Compound; Symmetry; Method; Result
monoclinic Cs2 N6 O18 Th1; P21/c; r2SCAN; "conduction-band density-of-states effective mass 14 m₀; electron effective density of states (Nc) at room temperature 1.3e+21 cm^-3; splitting between the lowest and second-lowest conduction bands 0.00 eV; mh* (DOS) 20 m₀; effective density of states at the valence band edge at room temperature 2.2e+21 cm^-3; splitting of the top two valence bands 0.00 eV"
orthorhombic B2 O8 Si2 Sr1; Pnma; r2SCAN; "EFG tensor eigenvalue Vzz for B -0.41 ×10²¹ V/m²; ηQ(B) 0.43; modulus of the boron nuclear quadrupole coupling e²Qq/h 0.401 MHz; highest-frequency B NQR line 0.207 MHz"
monoclinic Cr3 O14 P4; P21/c; r2SCAN+U; "Cr 3d contribution to N(EF) in states per eV per Cr atom 0.93; P 3p contribution to N(EF) in states per eV per P atom 0.011; O 2p contribution to N(EF) in states per eV per O atom 0.040"
rhombohedral C3 O1 Sc8; R-3m; r2SCAN; "minimum scandium–carbon bond distance d_min 2.26 Å; minimum scandium–oxygen bond distance d_min 2.28 Å"
orthorhombic B4 Cr1 Hf1; Pbam; r2SCAN; "modulus of the chromium nuclear quadrupole coupling e²Qq/h 8.51 MHz; highest-frequency Cr NQR line 4.75 MHz"
monoclinic Ba1 S4 Sn3; Pm; r2SCAN+rVV10; "energy above the hull (EAH) 43 meV per atom; cohesive energy Ec 4.11 eV per atom; density ρ 4.89 g/cm^3; formation energy per atom including spin-orbit coupling -0.984 eV per atom"
triclinic Ag7 F12 Mn1; P-1; r2SCAN+U; density ρ 6.28 g/cm^3
triclinic C12H16O3; P-1; r2SCAN+rVV10; "conduction-band density-of-states effective mass 8.9 m₀; electron effective density of states (Nc) at room temperature 6.6e+20 cm^-3; splitting between the lowest and second-lowest conduction bands 0.06 eV; effective hole mass 28 m₀; mh* (DOS) 15 m₀; effective density of states at the valence band edge at room temperature 1.5e+21 cm^-3"
K3Sr2PaS6; C2/m; r2SCAN+rVV10; "mean Bader effective charge QB of K 0.81 e; mean Bader effective charge QB of Sr 1.52 e; mean Bader effective charge QB of Pa 2.37 e; mean Bader effective charge QB of S -1.31 e"
V6WAl2; P-31m; r2SCAN; absolute local spin moment on V including SOC 0.50 μ_B
monoclinic Hf1 K2 S4 Y1; P2/m; r2SCAN; "mean Bader effective charge QB of K 0.79 e; mean Bader effective charge QB of Y 1.95 e; mean Bader effective charge QB of Hf 2.09 e; mean Bader effective charge QB of S -1.41 e"
monoclinic Ca6 S5 Se1; C2/m; HSE06; "calculated smallest valence-to-conduction band separation at the same k-point 3.95 eV; calculated band gap with SOC 3.25 eV"
rhombohedral Al1 Ru4 Zr3; R-3m; r2SCAN; "EFG tensor eigenvalue Vzz for Al -0.11 ×10²¹ V/m²; ηQ(Al) 0.00; modulus of the aluminum nuclear quadrupole coupling e²Qq/h 0.374 MHz; highest-frequency Al NQR line 0.112 MHz"
monoclinic Ba3 O9 W2 Zn1; C2; r2SCAN+U shifted to the HSE06 gap; "zero-frequency electronic refractive index 2.38; ε_inf 5.66; real refractive index (589 nm) 1.98; long-wavelength birefringence 0.026; birefringence (λ = 589 nm) 0.758; threshold energy for direct absorption of 1 per micrometer 1.61 eV"
orthorhombic Fe1 Mn5 Rh6; Immm; r2SCAN; magnetization M 0.00 μB per atom
cubic S8 Ta1 Tl6 V1; P-43m; r2SCAN+rVV10; "mean Bader effective charge QB of Tl 0.62 e; mean Bader effective charge QB of Ta 2.03 e; mean Bader effective charge QB of V 1.60 e; mean Bader effective charge QB of S -0.92 e"